First-principles data

## AuAlS2(10-10) surface in P63/mmc, no. 194, top layer AuS2, then 2 Al, from the bulk band edges
r²SCAN results
electron affinity χ: 4.49 eV

## YIrF7(100) surface in P21/c, no. 14, top layer F, then F
r²SCAN results
outward relaxation of surface F atoms relative to the slab center: 0.06 Å

## triclinic CaGe2O5(010) surface, top layer O, then CaGeO
r²SCAN results
surface formation energy: 1.59 J/m^2

## Ni3Pt(010) surface in Pmmm, no. 47, top layer a half layer of Ni, then NiPt
r²SCAN results
workfunction: 4.71 eV

## Ba3Ti2O7 in Fmm2, no. 42, barium monovacancy (VBa), site 8c at 0 0.18 0.0
r2SCAN with HSE06 band edges results
remark: further charges may be stable
(0/−) defect level above the top of the valence band: 0.64 eV
(0/−) defect level below the bottom of the conduction band: 3.23 eV
(−/2−) defect level above the top of the valence band: 0.74 eV
(−/2−) defect level below the bottom of the conduction band: 3.13 eV

## tungsten digermanide (WGe2) in I4/mmm, no. 139, Ge/W site exchange, charge: 0
r²SCAN results
total energy change on exchanging the positions of two nearby atoms: 4.37 eV

## CoPd7(101) surface in I4/mmm, no. 139, top layer Pd, then Pd, Pd, Pd, Pd, Pd and Co and, on the other side, top layer Pd, then Co
r²SCAN results
averaged surface energy E_surf: 1.87 J/m^2
azimuthally averaged mean surface stress (tensile > 0): 2.0 N/m

## 4H-silicon carbide, silicon monovacancy next to a boron-for-carbon substitution (VSi–BC)
HSE results
remark: B_C–v_Si(0) can rearrange into a lower defect; B_C–v_Si can rearrange into a lower defect
spin magnetic moment in the 0 charge state: 1 μ_B

## Ba3Y2WO9(10-11) surface in P-3m1, no. 164, top layer BaO, then Y, from the bulk band edges
HSE results
E_vac − E_VBM: 5.71 eV

## alpha-triphosphorus pentanitride(100) surface in C2/c, no. 15, top layer N, then PN
r²SCAN results
energy separation of unfilled surface states below the conduction-band bottom: 0.77 eV
tensile surface stress τ averaged over in-plane directions: 1.0 N/m

## Ba3Nb2O2(PO4)4 in P-1, K on Ba's site, site 2i at 0.51 0.77 0.41
HSE results
remark: further charges may be stable
(0/−) defect level above the top of the valence band: 0.75 eV
(0/−) defect level below the bottom of the conduction band: 4.15 eV

## Ba2AgSi3 in Fddd, no. 70, hydrogen interstitial (H_i), in the growth that favours it most
r2SCAN with HSE06 band edges results
formation energy (charge +1, Fermi level at VBM): 0.53 eV
formation energy (charge 0, Fermi level at VBM): 0.69 eV
formation energy (charge -1, Fermi level at VBM): 1.14 eV

## dysprosium iodate (Dy(IO3)3) in P21/c, no. 14, chlorine-for-oxygen substitution (ClO), site 4e at 0.37 0.66 0.05, in equilibrium with the phases into which the crystal would decompose
r2SCAN with HSE06 band edges results
formation energy (charge +1, Fermi level at VBM): 0.03 eV
formation energy (charge -1, Fermi level at VBM): 5.17 eV

## Bi2MgO5 in Pbca
r2SCAN with HSE06 band edges results
p-type pinning level above the valence band edge: 0.64 eV
n-type doping limit below the CBM: -0.38 eV

## SrHf0.375Sn0.625O3 in I4/mcm, random alloy
r²SCAN results
remark: The cell didn't keep the structure that is given, since the atoms of one kind of site moved 0.32 Å together, so its values are those of a distorted form
mean atomic volume: 13.4 A^3/atom

## Sr2ZrTe4(010) surface in Pbam, no. 55, top layer Te, then Zr, from the bulk band edges
r2SCAN+rVV10 results
E_vac − E_VBM: 5.36 eV

## Hf3O3N2 in Cmcm, N vacancy, in the growth that favours it most
r2SCAN with HSE06 band edges results
remark: further charges may be stable
formation energy (charge +3, Fermi level at VBM): -3.96 eV
formation energy (charge +2, Fermi level at VBM): -2.44 eV
formation energy (charge +1, Fermi level at VBM): -0.41 eV
formation energy (charge 0, Fermi level at VBM): 3.48 eV
formation energy (charge -1, Fermi level at VBM): 7.44 eV
formation energy (charge -2, Fermi level at VBM): 11.71 eV

## CdIn4As4Se in R3m, (11-20) surface, ending in CdIn4As4Se over CdIn4As4Se, from the bulk band edges
r2SCAN+rVV10 results
E_vac − E_VBM: 5.11 eV

## Li4Ce3Ge4(100) surface in Immm, no. 71, top layer Li4Ce3Ge4, then Li4Ce3Ge4
r²SCAN results
m_loc of the uppermost Ce sites: 1.01 μ_B

## Sr4Se3S in P4/mmm, no. 123, fluorine-for-selenium substitution (FSe), site 2g at 0 0 0.25, in the growth that favours it most
r2SCAN+rVV10 with HSE06 band edges results
remark: further charges may be stable
formation energy (charge +1, Fermi level at VBM): -1.68 eV
formation energy (charge -1, Fermi level at VBM): 4.58 eV

## BaZn3V2O8(OH)2 in R-3m, N on O's site, site 6c at 0 0 0.21
DD-RSH-CAM results
remark: By its imaginary polar vibration the perfect crystal would distort at 0 K, and these numbers are for the undistorted form
(+/0) defect level above the top of the valence band: 1.70 eV
(+/0) defect level below the bottom of the conduction band: 4.97 eV
(0/−) defect level above the top of the valence band: 2.78 eV
(0/−) defect level below the bottom of the conduction band: 3.88 eV

## HfO2 in Pca21, Zr on Hf's site next to a vacancy of O
PBE0 results
pairing energy (positive = bound) for Zr_Hf^× + V_O^•• ⇌ (Zr_Hf–V_O)^••: 0.01 eV
pairing energy (positive = bound) for Zr_Hf^× + V_O^• ⇌ (Zr_Hf–V_O)^•: 0.05 eV
pairing energy (positive = bound) for Zr_Hf^× + V_O^× ⇌ (Zr_Hf–V_O)^×: 0.09 eV
pairing energy (positive = bound) for Zr_Hf^× + V_O′ ⇌ (Zr_Hf–V_O)′: 0.22 eV
pairing energy (positive = bound) for Zr_Hf^× + V_O′′ ⇌ (Zr_Hf–V_O)′′: 0.31 eV

## Au2(SeO3)2(SeO4) in Cmc21, no. 36, gold interstitial (Au_i)
r2SCAN+rVV10 with HSE06 band edges results
remark: further charges may be stable
zero-phonon line for electron capture in charge state +2: 2.06 eV
E_rel (e⁻ capture at q = +2): 0.40 eV
⟨ħω⟩ (e⁻ capture, initial q = +2): 49 meV
classical nonradiative multiphonon (NMP) barrier for electron capture in charge state +2: 1.74 eV
PL band maximum ħω_max for radiative capture of a CBM electron in charge state +2: 1.66 eV
luminescence band width at 300 K for capture of an electron by the defect with charge +2: 0.38 eV

## Ti3Ru4Ge in Pmmm, no. 47, neutral ruthenium monovacancy (VRu), site 1h at 0.5 0.5 0.5, Ru-rich
r²SCAN results
defect formation energy without geometry optimisation: 2.39 eV
ΔM_net: 0.0 μ_B